Crystal, System, Theory, Remark, Result
H2S adsorbed on bare β-Ga2O3(010), "coverage 0.73 per nm², intact", r2SCAN+rVV10, "the surface is metastable, as it has a lower form; at best metastable, as a reacted form is lower in r2SCAN+rVV10", "shortest bond from adsorbate S to surface Ga 2.44 Å; shortest hydrogen bond (S-H···O, from the adsorbate's H to the acceptor) 1.76 Å; largest change in S-H bond length on adsorption 0.046 Å"
adsorbed H2S on clean GaN(10-10), "coverage 1.01 per nm², reacted: split into SH (on Ga) and H (on N), 1 S-H bond opened", r2SCAN+rVV10, -, shortest bond from adsorbate S to surface Ga 2.23 Å; shortest bond from adsorbate H to surface N 1.02 Å